Simulation summary

LaV₂Si₂C (P4/mmm), Pb_Si defect, 1 in 8
functional: OFR2
density of electronic states g(E) within roughly 0.4 eV on either side of the Fermi level: 0.665 states/eV per atom